{"formula": "P on Sn's site in free-standing monolayer 1T-SnS2", "xc": "rev-vdW-DF2", "remark": "such values missed their lab check", "double donor level (2+/+) above Ev [eV]": -0.83, "double donor level (2+/+) below Ec [eV]": 2.31, "(+2/+1) transition level referenced to vacuum [eV]": -7.77, "donor level (+/0) above Ev [eV]": 0.73, "donor ionization energy (+/0) [eV]": 0.76, "(+1/0) transition level referenced to vacuum [eV]": -6.22}